Computed values

| Crystal | Symmetry | System | Method | Result | experiment |
|---|---|---|---|---|---|
| GaSc<sub>3</sub>O | Pmmm | - | r2SCAN-L | density of states within about 0.2 eV of the Fermi level 0.535 states/eV per atom | - |
| GaFe<sub>3</sub> | Immm | +2% [010] uniaxial strain, lateral dimensions fixed | TM | density of states within about 0.2 eV of the Fermi level 0.531 states/eV per atom; mean Fermi velocity 4.051 10⁵ m/s; spin polarisation near the Fermi level -21.45 %; largest spin moment on one atom 2.444 μB | unstrained GaFe3 (Fm-3m): ordered moment = 2.18 μB (for Fe, 298 K, site D) |
| MoZr<sub>5</sub>Si<sub>4</sub> | P4/m | - | PBEsol | density of states within about 0.2 eV of the Fermi level 0.468 states/eV per atom; shear modulus (Hill average) 104.9 GPa; Young's modulus (Hill average) 257.4 GPa; elastic constant C11 308.3 GPa; elastic constant C12 84.03 GPa; elastic constant C13 102.8 GPa | - |
| Si<sub>4</sub>GeSn<sub>3</sub> | Pmm2 | at 1 GPa | PBEsol | density of states within about 0.2 eV of the Fermi level 0.052 states/eV per atom | - |
| ZrHfSe<sub>2</sub>Te<sub>2</sub> | P-3m1 | - | r2SCAN-L | density of states within about 0.2 eV of the Fermi level 0.222 states/eV per atom | - |
| AgSc | Cmcm | - | optB88-vdW | density of states within about 0.2 eV of the Fermi level 0.924 states/eV per atom; mean Fermi velocity 2.341 10⁵ m/s | - |
| AlPdMo<sub>3</sub>Ti<sub>3</sub> | R3 | - | r2SCAN+D3(BJ) | density of states within about 0.2 eV of the Fermi level 0.971 states/eV per atom | - |
| PdIrTa<sub>6</sub> | I4/mmm | - | HSE06 | density of states within about 0.2 eV of the Fermi level 0.706 states/eV per atom | - |